Computed values

| formula | symmetry | theory | remark | E_mix (ref. YSc4N5 and YAl4N5, both Immm) [meV atom⁻¹] |
|---|---|---|---|---|
| Al2N5Sc2Y | #71 | PBE | doubtful: the cell and its end members may not have kept one structure | 105.5 |